[one-shot HSE06 on r2SCAN+rVV10 orbitals and geometries] free-standing HfO2 slab (parent phase: monoclinic P21/c, orientation: (010), cation layers: 6), both in-plane lattice parameters strained by +1.5%, bare faces (remark: not checked against measurements; the k-mesh can miss a band edge): VBM depth below the mean vacuum level of the two faces = 8.96 eV, average electron affinity (EA) of the top and bottom surfaces = 3.40 eV, calculated electronic band gap (counting any surface states) = 5.56 eV
[one-shot HSE06 on r2SCAN+rVV10 orbitals and geometries] T-phase (P42/nmc) ZrO2 (101) film with 5 layers of metal ions and vacuum on both sides, indexing cell: 3.6 × 3.6 × 5.2 Å, surface substitution: O → 2 F, count on each face: 2 per 45 Å² cell (remark: not checked against measurements; the k-mesh can miss a band edge): VBM depth below the mean vacuum level of the two faces = 9.89 eV, average electron affinity (EA) of the top and bottom surfaces = 3.88 eV, calculated electronic band gap (counting any surface states) = 6.01 eV
[one-shot HSE06 on r2SCAN+rVV10 orbitals and geometries] isolated slab with 8 metal-atom layers built from bulk ferroelectric Pca21 Hf0.5Zr0.5O2 in the (110) orientation, polar axis [001], Hf planes alternating with Zr planes, O → 2 Cl substitution at a coverage of 1 per 37 Å² on each surface (remark: not checked against measurements; the k-mesh can miss a band edge): VBM depth below the mean vacuum level of the two faces = 9.04 eV, average electron affinity (EA) of the top and bottom surfaces = 3.83 eV, calculated electronic band gap (counting any surface states) = 5.22 eV